compound; symmetry; functional; formation energy [eV per atom]
HgGeMoBr6; P4/nmm; r²SCAN+rVV10; -0.38
Na2AuAs; Cmcm; r²SCAN+rVV10; -0.56